* Pb3Sn3S4Se2 [P3m1], neutral Pb-on-Se antisite (next to 6 Sn), 36-atom cell, from the pure elements: N12 E_form 2.43 eV
* Zn2GaNO2 [Cmc21], (100) surface, 14.4 Å film: vdW-DF3-opt1 computed direct gap Eg,dir 1.263 eV
* hexagonal Ag₅Se [P6̄2m, hexagonal], substitutional S on the Se site, sublattice concentration 1/6: PBEsol DOS within ~0.4 eV of EF 0.197 states/eV per atom
* KNaPH [P3m1]: HSE06 computed E_gap 1.82 eV
* tetragonal La₂Pd₂O₅ [P4₂/m, tetragonal]: HSE06 computed direct gap Eg,dir 3.006 eV
* monoclinic VSi₂O₆ [C2/c, monoclinic], (001) slab, 5.0 Å slab: PBEsol largest single-site spin moment (m_max) 0.771 μ_B
* AuCu₈, thin (101)-oriented layer, film thickness ~10 Å, {311}-oriented with respect to the parent cubic axes, Mn in place of the outermost Cu: PBEsol work function 3.86 eV
* tetragonal BaCuAs [I4₁md, tetragonal], (110) slab, 6.2 Å slab: HISS (remark: doubtful: it includes the strain energy of another functional's geometry) surface formation energy 0.57 J m⁻²